compound & space group & system & functional & remark & result & measured \\
\hline
Hf$_2$Zr$_2$CN$_3$ & No. 44 & +1% biaxial strain in the (010) plane & PBEsol & - & density of states N(E) averaged over approximately E$_F$ ± 0.2 eV 0.270 states/eV per atom; strain energy per atom 4.527 meV per atom; average in-plane stress (σ$_{xx}$ + σ$_{yy}$)/2 (tensile > 0) 6.173 GPa & - \\
WTaS$_2$Se$_2$ & No. 156 & - & SCAN & - & density of states N(E) averaged over approximately E$_F$ ± 0.2 eV 0.412 states/eV per atom & - \\
MnNi & R-3m & - & revTPSS & doubtful & density of states N(E) averaged over approximately E$_F$ ± 0.2 eV 1.609 states/eV per atom; average band velocity magnitude at E$_F$ 2.846 10⁵ m/s & - \\
ThCr2Si2-type PrCo2Si2 & I4/mmm, no. 139 & (001) in-plane biaxial strain of +0.8% & PBE & - & density of states N(E) averaged over approximately E$_F$ ± 0.2 eV 1.438 states/eV per atom; maximum spin magnetic moment on a single atom 1.852 Bohr magnetons; average in-plane stress (σ$_{xx}$ + σ$_{yy}$)/2 (tensile > 0) 0.162 GPa & - \\
Ta$_2$TiC$_3$ & No. 164 & - & rev-vdW-DF2 & - & density of states N(E) averaged over approximately E$_F$ ± 0.2 eV 0.315 states/eV per atom & - \\
ZrWS$_4$ & No. 10 & at 1.5 GPa & LDA & - & density of states N(E) averaged over approximately E$_F$ ± 0.2 eV 0.511 states/eV per atom & - \\
rock-salt HfN & - & at 2 GPa & PBE & - & density of states N(E) averaged over approximately E$_F$ ± 0.2 eV 0.303 states/eV per atom; average band velocity magnitude at E$_F$ 10.99 10⁵ m/s & - \\
Pb2Ti2Te5 & P-3m1 & - & r²SCAN+rVV10 & - & density of states N(E) averaged over approximately E$_F$ ± 0.2 eV 0.593 states/eV per atom & - \\
YNi$_2$Si$_2$ & No. 139 & at 4 GPa & PW91 & - & density of states N(E) averaged over approximately E$_F$ ± 0.2 eV 0.614 states/eV per atom & - \\
KNi$_2$Se$_2$ & No. 139 & - & r2SCAN & - & density of states N(E) averaged over approximately E$_F$ ± 0.2 eV 1.117 states/eV per atom & - \\
PtPd$_3$Ni$_2$Si$_3$ & No. 38 & +1% uniaxial strain along [001] & PBEsol & - & density of states N(E) averaged over approximately E$_F$ ± 0.2 eV 0.212 states/eV per atom; strain energy per atom 0.625 meV per atom; longitudinal stress in uniaxial tension (+) or compression (−) 1.572 GPa & - \\
HoRu2Ge2 & I4/mmm & - & PW91 & - & density of states N(E) averaged over approximately E$_F$ ± 0.2 eV 3.966 states/eV per atom; spin polarisation near the Fermi level -86.01 %; maximum spin magnetic moment on a single atom 3.590 Bohr magnetons & ordered moment = 6.6 μB (for Ho) \\